{"formula": "SrPbO₃", "sg": "#221", "xc": "vdW-DF-cx", "remark": "doubtful: it includes the strain energy of another functional's geometry", "energy relative to the Cmcm structure [meV/atom]": 167.4}
{"formula": "cubic CaTiO₃", "case": "optimized from a Cmmm geometry", "xc": "WC", "remark": "doubtful: it includes the strain energy of another functional's geometry", "energy relative to the Cmcm structure [meV/atom]": 54.29}